Calculated properties

* B4Si4Ge4AsP3 (P-4): DFT (r2SCAN) E_f -0.08 eV/atom
* CaLa3Te4 (P63/mmc): DFT (r2SCAN) E_f -1.81 eV/atom
* Hg3S2Te (Cc): DFT (r2SCAN) (remark: doubtful: two programs disagree under PBEsol) E_f -0.18 eV/atom
* Sr5Sn2 (C2/c): DFT (r2SCAN) E_f -0.60 eV/atom
* LiCuHPS4 (P1): PET-OMAD-S (machine-learned potential) E_f -0.48 eV/atom
* Ti3Nb2C4 (C2/m): DFT (PBEsol) E_f -0.83 eV/atom
* Ta6W5Al (Immm): hybrid DFT (HSE06) (remark: doubtful: it includes the strain energy of another functional's geometry) E_f -0.13 eV/atom
* Mg4ZnNi3O8 (P-6m2): DFT (PBEsol) (remark: doubtful) E_f -1.70 eV/atom
* K2TlPO4 (Imm2): hybrid DFT (HSE06) E_f -2.01 eV/atom
* MgSn3PbSe5 (Cm): r²SCAN+rVV10 (remark: doubtful: it includes the strain energy of another functional's geometry) E_f -0.67 eV/atom
* Ba8Ir4Cu3Au (R3m): DFT (PBEsol) E_f -0.17 eV/atom
* CaS2C2O6F6 (R-3): mBEEF (remark: doubtful: it includes the strain energy of another functional's geometry) E_f -1.94 eV/atom
* Sr5N2SeS (Cm): DFT (PBEsol) E_f -1.24 eV/atom
* MoIr4Cu3Al4 (C2): DFT (PBEsol) E_f -0.31 eV/atom
* Zr4Ir4Cu4AlGa3 (P-43m): DFT (r2SCAN) E_f -0.61 eV/atom
* PtNi8 (I4/mmm): PET-OMat-S (machine-learned potential) E_f -0.03 eV/atom
* Ba2Ag3HgGa6 (P-6m2): DFT (PBEsol) E_f -0.30 eV/atom
* CaMgLa2 (P4/mmm): hybrid DFT (HSE06) (remark: doubtful: it includes the strain energy of another functional's geometry) E_f -0.06 eV/atom
* Zr2Ge (P-62m): AM05 (remark: doubtful: it includes the strain energy of another functional's geometry) E_f -0.77 eV/atom
* Mg2VI6 (P-31m): DFT (LDA) (remark: doubtful: it includes the strain energy of another functional's geometry) E_f -1.17 eV/atom
* Hg2Zn2S2TeSe (Cm): DFT (r2SCAN) E_f -0.46 eV/atom
* Li2ZrF6 (P-31m): DFT (PBEsol) E_f -3.43 eV/atom
* V8N (P42/mnm): hybrid DFT (HSE06) (remark: doubtful: it includes the strain energy of another functional's geometry) E_f -0.41 eV/atom
* InAl4As3Sb2 (Imm2): MS-B86bl (remark: doubtful: it includes the strain energy of another functional's geometry) E_f -0.31 eV/atom